Calculated properties

crystal, method, remark, result
PdTe2(0001)/CaCN2(01-12), r2SCAN+rVV10, this method failed a lab check: work of separation, work of separation 0.380 J m-2
Fm-3m LaMg3(110) on Im-3m W(110), r2SCAN+rVV10, -, work of separation 2.95 J m-2; shortest interatomic distance across the interface 2.77 angstrom; contact potential -1.32 eV
ZrTe2(0001)/HfTe2(0001), r2SCAN+rVV10, -, work of separation 0.347 J m-2; shortest interatomic distance across the interface 3.98 angstrom; contact potential 0.153 eV
P63/mmc WB2(0001) on Fm-3m Cu(111), r2SCAN+rVV10, -, work of separation 4.16 J m-2; shortest interatomic distance across the interface 2.52 angstrom; contact potential 0.0268 eV